α-quartz SiO2 in P3221, F on O's site next to a vacancy of Si by PBE0 (remark: v_Si(-3) may not be converged) => E_bind (isolated defects minus complex) for (F_O–V_Si)′′ formed from F_O• + V_Si′′′ 5.94 eV
monoclinic HfO2, complex formed by a W dopant on a Hf site and a H interstitial by DFT-HSE06 => E_bind (isolated defects minus complex) for Fermi level at the host's own trapped hole's level -0.28 eV, E_bind (isolated defects minus complex) for EF = Ev + Eg/2 -0.11 eV, E_bind (isolated defects minus complex) for neutral defects 2.10 eV
C in Fd-3m, complex formed by a substitutional O atom and a substitutional O atom by DFT-HSE06 => E_bind (isolated defects minus complex) for p-type limit, EF = Ev 3.83 eV, E_bind (isolated defects minus complex) for EF = Ev + Eg/2 4.90 eV, E_bind (isolated defects minus complex) for n-type limit, EF = Ec 3.79 eV, E_bind (isolated defects minus complex) for neutral defects 4.90 eV
alpha-Al2O3, complex formed by a La dopant on an Al site and a Zn dopant on an Al site by DFT-r2SCAN => E_bind (isolated defects minus complex) for (La_Al–Zn_Al)• formed from La_Al• + Zn_Al× 0.38 eV, E_bind (isolated defects minus complex) for (La_Al–Zn_Al)× formed from La_Al× + Zn_Al× 0.45 eV, E_bind (isolated defects minus complex) for (La_Al–Zn_Al)′ formed from La_Al× + Zn_Al′ 0.13 eV
gallium arsenide GaAs, complex formed by an As-on-Ga antisite and an O dopant on an As site by DFT-HSE06 (remark: the host may rearrange around O_As(-1)) => E_bind (isolated defects minus complex) for n-type limit, EF = Ec 1.52 eV
hexagonal BN, complex formed by a C dopant on a B site and a B monovacancy by DFT-HSE06 (remark: v_B can rearrange into a lower defect) => E_bind (isolated defects minus complex) for p-type limit, EF = Ev 0.06 eV, E_bind (isolated defects minus complex) for EF = Ev + Eg/2 1.83 eV, E_bind (isolated defects minus complex) for neutral defects 3.69 eV
aluminum nitride AlN, complex formed by a Ca dopant on an Al site and an Al monovacancy by DFT-HSE06 (remark: Ca_Al–v_Al(+2) can rearrange into a lower defect; the host may rearrange around Ca_Al–v_Al(+2); Ca_Al–v_Al can rearrange into a lower defect; v_Al can rearrange into a lower defect) => E_bind (isolated defects minus complex) for (Ca_Al–V_Al)•• formed from Ca_Al• + V_Al• 2.07 eV
ordered Hf0.5Zr0.5O2 in Pc, complex formed by an Al dopant on a Zr site and a Ti dopant on a Hf site, atomically ordered alloy by DFT-r2SCAN (remark: the host may rearrange around Al_Zr–Ti_Hf(+2); the host may rearrange around Al_Zr(+1)) => E_bind (isolated defects minus complex) for (Al_Zr–Ti_Hf)•• formed from Al_Zr• + Ti_Hf• 0.09 eV
2H-WS2 in P63/mmc, complex formed by a N dopant on a S site and a Ta dopant on a W site by DFT-r2SCAN => E_bind (isolated defects minus complex) for (N_S–Ta_W)′ formed from N_S× + Ta_W′ -0.03 eV, E_bind (isolated defects minus complex) for (N_S–Ta_W)′′ formed from N_S′ + Ta_W′ -0.55 eV
beta-Ga2O3, complex formed by a Be dopant on a Ga site and a Ca dopant on a Ga site by DFT-HSE06 (remark: the host may rearrange around Be_Ga–Ca_Ga(+1)) => E_bind (isolated defects minus complex) for Fermi level at the host's own trapped hole's level 0.99 eV
indium gallium zinc oxide InGaZnO4 in P2/m, complex formed by an Al dopant on a Zn site and a N dopant on an O site, atomically ordered alloy by DFT-HSE06 (remark: Al_Zn–N_O(+5) has rearranged away from the named sites; Al_Zn–N_O(+5) may not be converged; the host may rearrange around Al_Zn–N_O(+5); N_O(+5) may not be converged) => E_bind (isolated defects minus complex) for p-type limit, EF = Ev -2.13 eV
diamond-cubic Ge in Fd-3m, P on Ge's site next to interstitial O by DFT-HSE06 => E_bind (isolated defects minus complex) for (P_Ge–O_i)• formed from P_Ge• + O_i× 0.53 eV